First-principles data

| Formula | Case | Functional | Remark | Result |
|---|---|---|---|---|
| thermal ALD of Co on Co(0001) from Co(CO)3(NO), then NH3 | doses: 10 Pa for 2 s then 100 Pa for 10 s, with 5 s purges | a mean-field microkinetic model on r2SCAN+rVV10//rev-vdW-DF2 (worse than guessing on published processes) | this model missed its lab check; the model has no sink for the precursor's carbon, so any that stays limits growth; no growth of Co, with solid CoN (which is unstable to its elements at 300 °C, and so stands for an impure film) favoured; that may be false, as this functional puts deposition too far uphill; not yet steady | net growth per cycle of cobalt at a deposition temperature of 100 °C 0.00 atoms/nm² |
| Co(tmeda)Cl2/purge/SiH2Cl2/purge thermal ALD cycle for CoSi on CoSi(100) (Co/Si termination) | doses: 10 Pa for 2 s then 100 Pa for 10 s, with 5 s purges, tmeda: tetramethylethylenediamine | a mean-field microkinetic model on optB88-vdW//rev-vdW-DF2 (worse than guessing on published processes) | this model missed its lab check; growth from the precursor alone may be false; the precursor already loosens a ligand as it lands; the model has no sink for the precursor's carbon, so any that stays limits growth; some by-products' volatility is assumed; no growth of CoSi; that may be false, as this functional puts deposition too far uphill | net growth per cycle of cobalt at a deposition temperature of 100 °C 0.0071 atoms/nm²; net growth per cycle of silicon at a deposition temperature of 100 °C 0.014 atoms/nm² |
| thermal ALD of CoSi2 on Si-terminated CoSi2(111) from Co(tmeda)Cl2, then Si2Cl6, then H2 | doses: 10 Pa for 2 s then 100 Pa for 10 s then 100 Pa for 10 s, with 5 s purges, tmeda: tetramethylethylenediamine | a mean-field microkinetic model on rev-vdW-DF2 (worse than guessing on published processes) | this model missed its lab check; growth from the precursor alone may be false; the precursor already loosens a ligand as it lands; the model has no sink for the precursor's carbon, so any that stays limits growth; some by-products' volatility is assumed; saturation is unsure, as dense layers rebuild the surface; self-limited growth, off the film's composition | net growth per cycle of cobalt at a deposition temperature of 200 °C 2.5 atoms/nm²; net growth per cycle of silicon at a deposition temperature of 200 °C 0.00 atoms/nm²; net growth per cycle of cobalt at a deposition temperature of 300 °C 4.3 atoms/nm²; net growth per cycle of silicon at a deposition temperature of 300 °C 0.00 atoms/nm²; net growth per cycle of cobalt at a deposition temperature of 400 °C 4.4 atoms/nm²; net growth per cycle of silicon at a deposition temperature of 400 °C 0.00 atoms/nm² |